Simulation summary

1. TaNbC (P3m1): r²SCAN DOS within ~0.2 eV of E_F 0.246 states/eV per atom, VRH shear modulus G 133.6 GPa, Young's modulus (Voigt–Reuss–Hill average) 340.7 GPa, elastic stiffness c11 460.8 GPa, elastic stiffness c12 160.9 GPa, elastic stiffness c13 134.1 GPa
2. IrPdGe (iridium palladium germanide) (P4/nmm): RPBE DOS within ~0.2 eV of E_F 0.668 states/eV per atom